Formula  Space group  Case  Functional  Remark  Surface energy [J/m2]
Sc₂TaS₆  P-31m, No. 162  (133) face  r2SCAN+D4  -  0.28
Fe₂Pt  I4/mmm, No. 139  (101) face  r2SCAN  -  1.96
LaAlN2  P3121  (11-21) surface  r2SCAN+rVV10  may be polar  1.99
Cs₂₄Sn₇As₂Te₂₃  P1, No. 1  (-111) face  r2SCAN  -  0.19
InVO₄  Pnma, No. 62  (201) face  r2SCAN+rVV10  -  1.06
LiCaB9  C2/m  (310) surface  r2SCAN  -  1.86
Nb2Fe2GeSi  Pmc21  (011) surface  r2SCAN  -  2.51
Ta₂NiOs₃Rh₂  P4mm, No. 99  (111) face, without spin polarization  r2SCAN  -  2.96
Sr4Cd2As2Se3  P63/mmc  (10-14) surface  r2SCAN+rVV10  perhaps lowered by a distortion  0.81
Li₂TaO₃  Immm, No. 71  (001) face  r2SCAN  -  1.05
NdRuSi₂  P2₁/m, No. 11  (001) face  r2SCAN  -  1.46
orthorhombic perovskite CaOsO₃  -  (121) face  r2SCAN  -  1.40